When SiSn in #186 (-1% (0001) biaxial strain) is calculated with GGA-PBEsol, the lowest Γ-point phonon frequency excluding acoustic modes (imaginary reported as negative) is 28.32 1/cm.
When infinite-layer CuO₂Sr (+4.5% [110]/[001] shear strain) is calculated with PET-OMAD-S (machine-learned potential), the lowest Γ-point phonon frequency excluding acoustic modes (imaginary reported as negative) is 136.0 1/cm.
When Hg₅SSeTe₃ in #160 (ε = +2% along [0001], all other strain components zero) is calculated with SOGGA, the lowest Γ-point phonon frequency excluding acoustic modes (imaginary reported as negative) is 16.17 1/cm.
We ran GGA-PBEsol on NbSb₂Sn₂Zr in #99 and found that its lowest Γ-point phonon frequency excluding acoustic modes (imaginary reported as negative) is 84.98 1/cm.
When CoTa₂ in #140 (-1% (110) biaxial strain) is calculated with EAM (force field), the lowest Γ-point phonon frequency excluding acoustic modes (imaginary reported as negative) is 63.76 1/cm.
We ran r²SCAN on Mg₂STe in #160 (+3% (0001) biaxial strain) and found that its lowest Γ-point phonon frequency excluding acoustic modes (imaginary reported as negative) is 68.58 1/cm, its orientation-averaged phonon thermal conductivity at room temperature is 9.361 W/(m·K), its phonon thermal conductivity κph in the plane normal to c at room temperature is 9.996 W/(m·K), its κL,c(300 K) is 8.092 W/(m·K) and its average κL at room temperature (isotopically pure) is 9.863 W/(m·K).
We ran GGA-PBEsol on Ru3ZnAl4 in Pmmm and found that its lowest Γ-point phonon frequency excluding acoustic modes (imaginary reported as negative) is 92.53 1/cm, its λe-ph is 0.259 and its electron mean free path at room temperature is 14.16 nm.
When hydrogen in #139 is calculated with DFT-LDA, the lowest Γ-point phonon frequency excluding acoustic modes (imaginary reported as negative) is 221.1 1/cm.